Computed values

1. Pt, (111)-oriented film, roughly 9 Å in thickness, outermost Pt sites occupied by Pd: PBEsol+DMFT largest lasting moment of a d shell in the paramagnet 0.095 μB, largest instantaneous moment of a d shell 0.700 μB, mass enhancement of the quasiparticles 1.084
2. MgV2O5 [Cmcm]: PBEsol+DMFT largest lasting moment of a d shell in the paramagnet 1.017 μB, largest instantaneous moment of a d shell 1.592 μB
3. B2 CoAl [Pm-3m]: PBEsol+DMFT largest lasting moment of a d shell in the paramagnet 0.152 μB, largest instantaneous moment of a d shell 1.313 μB
4. NbSn [Cmcm, no. 63]: PBEsol+DMFT largest lasting moment of a d shell in the paramagnet 0.098 μB, largest instantaneous moment of a d shell 1.762 μB, mass enhancement of the quasiparticles 1.113
5. Ta6NbWC4N4 [Fmm2, no. 42]: PBEsol+DMFT largest lasting moment of a d shell in the paramagnet 0.090 μB, largest instantaneous moment of a d shell 1.635 μB, mass enhancement of the quasiparticles 1.010
6. Ni2ZrSnO6 [R3, no. 146], Zr_Ni^{0} (site 1 of 2), 40 atoms per supercell: PBEsol+DMFT (remark: not the ground state) largest lasting moment of a d shell in the paramagnet 1.909 μB, largest instantaneous moment of a d shell 1.940 μB
7. GdCo4B [P6/mmm, no. 191], v_Gd^{0} (20-fold site), 36 atoms per supercell: PBEsol+DMFT largest lasting moment of a d shell in the paramagnet 0.993 μB, largest instantaneous moment of a d shell 1.672 μB
8. Co2Pt3Cu [P4/mmm]: PBEsol+DMFT largest lasting moment of a d shell in the paramagnet 1.465 μB, largest instantaneous moment of a d shell 1.857 μB, mass enhancement of the quasiparticles 3.097